Simulation summary

Crystal; Functional; Remark; H(TS) − H(separated reactants) at 298 K on the singlet (S = 0) surface [kJ mol⁻¹]
WH(O)Cl3 + AlH3 → WH2(O)Cl2 + AlH2Cl (gas-phase ligand exchange); PBE0-D3(BJ)//ωB97X-D3(BJ) (ωB97X-V for some structures); not checked against measurements; -12.2